Hf2V3Pt (R-3m), neutral platinum-on-hafnium antisite defect, 24-atom supercell / r2SCAN+rVV10+SOC / density of states N(E) averaged over approximately E_F ± 0.4 eV 0.978 states/eV per atom